Computed values

Calculations on tetragonal CrHfSbO6 (#102) with r2SCAN+U yield a crystal density of 7.24 g/cm³ and a signed distance to the hull of all other phases (positive above) of 29 meV per atom.

Calculations on HfTaO3N (Amm2) with r2SCAN yield a crystal density of 9.56 g/cm³, a signed distance to the hull of all other phases (positive above) of 108 meV per atom and a cohesive energy of the solid of 7.49 eV atom⁻¹.

Calculations on tetragonal BaIr2Sn2 (#129) with SCAN yield a crystal density of 11.09 g/cm³ and a N(E_F) of 0.50 per eV per atom.

With r2SCAN, we obtain for LiYF4 (P4/nbm) a crystal density of 4.06 g/cm³, a signed distance to the hull of all other phases (positive above) of 17 meV per atom and a cohesive energy of the solid of 5.58 eV atom⁻¹. Measurements on LiYF4 (tetragonal, I41/a) find a density of 3.99 g/cm³ (single crystal, undoped).

Calculations on hexagonal BaSr2PN (#194) with r2SCAN yield a crystal density of 4.39 g/cm³, a signed distance to the hull of all other phases (positive above) of 48 meV per atom and a cohesive energy of the solid of 3.72 eV atom⁻¹.

Calculations on SrPbDyTaO6 (P21/c) with r2SCAN yield a crystal density of 8.46 g/cm³.

With r2SCAN, we obtain for tetragonal Re2IrAl3Ge2 (#99) a crystal density of 11.58 g/cm³, a signed distance to the hull of all other phases (positive above) of 118 meV per atom, a cohesive energy of the solid of 5.43 eV atom⁻¹ and a N(E_F) of 0.18 per eV per atom.

With r2SCAN, we obtain for orthorhombic HfNbMoGa2 (#65) a crystal density of 10.05 g/cm³, a signed distance to the hull of all other phases (positive above) of 48 meV per atom, a cohesive energy of the solid of 5.22 eV atom⁻¹ and a N(E_F) of 0.37 per eV per atom.

Calculations on hexagonal CdCN2 (#194) with r2SCAN+D4 yield a crystal density of 4.85 g/cm³ and a signed distance to the hull of all other phases (positive above) of -27 meV per atom.

Calculations on monoclinic TbBiV2W2O12 (#7) with r2SCAN+U yield a crystal density of 7.93 g/cm³ and a signed distance to the hull of all other phases (positive above) of -1 meV per atom.

Calculations on orthorhombic Rb2HfO3 (#36) with r2SCAN yield a crystal density of 4.77 g/cm³, a signed distance to the hull of all other phases (positive above) of 87 meV per atom and a cohesive energy of the solid of 5.34 eV atom⁻¹.

With r2SCAN, we obtain for CaSi2 (P63/mmc) a crystal density of 2.54 g/cm³, a cohesive energy of the solid of 4.16 eV atom⁻¹ and a N(E_F) of 0.314 per eV per atom. Experimentally, CaSi2 (C12, R-3m) has a density of 2.5 g/cm³.

With r2SCAN+rVV10, we obtain for TlYS4 (I4/mcm) a crystal density of 5.06 g/cm³, a signed distance to the hull of all other phases (positive above) of 12 meV per atom and a cohesive energy of the solid of 4.31 eV atom⁻¹.

Calculations on β-BiB3O6 (treated as non-magnetic) with r2SCAN yield a crystal density of 5.17 g/cm³ and a cohesive energy of the solid of 5.98 eV atom⁻¹. Measurements on BiB3O6 (C2) find a density of 4.9 g/cm³.

Calculations on monoclinic Pa2U2C3 (#12) with r2SCAN yield a crystal density of 13.34 g/cm³, a signed distance to the hull of all other phases (positive above) of 138 meV per atom, a cohesive energy of the solid of 6.94 eV atom⁻¹ and a N(E_F) of 0.92 per eV per atom.

With r2SCAN+rVV10, we obtain for trigonal CoNi2Be3 (#164) a crystal density of 6.61 g/cm³, a signed distance to the hull of all other phases (positive above) of 0 meV per atom, a cohesive energy of the solid of 4.81 eV atom⁻¹ and a N(E_F) of 0.25 per eV per atom.